First-principles data

When CH<sub>3</sub>CH(CH<sub>3</sub>)NCH<sub>2</sub>/NiAl(100) (Al-terminated) is calculated with detailed balance with unit sticking on r²SCAN+rVV10//rev-vdW-DF2 (remark: the same calculation in rev-vdW-DF2 missed its lab check on binding energies), the common logarithm of the desorption rate coefficient k<sub>des</sub> in s⁻¹ at 200 °C is -12.8, the common logarithm of the desorption rate coefficient k<sub>des</sub> in s⁻¹ at 300 °C is -7.4 and the common logarithm of the desorption rate coefficient k<sub>des</sub> in s⁻¹ at 400 °C is -3.7.
We ran detailed balance with unit sticking on r²SCAN+rVV10//rev-vdW-DF2 on adsorbed CH<sub>3</sub>C(CH<sub>2</sub>)CH<sub>3</sub> on Al/Ru-terminated RuAl(110) (remark: the same calculation in rev-vdW-DF2 missed its lab check on binding energies; the slab's lower magnetic state isn't used) and found that its common logarithm of the desorption rate coefficient k<sub>des</sub> in s⁻¹ at 200 °C is 2.3, its common logarithm of the desorption rate coefficient k<sub>des</sub> in s⁻¹ at 300 °C is 4.9 and its common logarithm of the desorption rate coefficient k<sub>des</sub> in s⁻¹ at 400 °C is 6.8.
When Al(N(CH<sub>3</sub>)<sub>2</sub>)2Cp adsorbed on Al-terminated Ni<sub>2</sub>Al<sub>3</sub>(10-11) is calculated with detailed balance with unit sticking on r²SCAN+rVV10//rev-vdW-DF2 (remark: the same calculation in rev-vdW-DF2 missed its lab check on binding energies; an adsorbate's ring lies on the surface, and has nearly left its metal), the common logarithm of the desorption rate coefficient k<sub>des</sub> in s⁻¹ at 200 °C is -14.8, the common logarithm of the desorption rate coefficient k<sub>des</sub> in s⁻¹ at 300 °C is -8.4 and the common logarithm of the desorption rate coefficient k<sub>des</sub> in s⁻¹ at 400 °C is -3.8.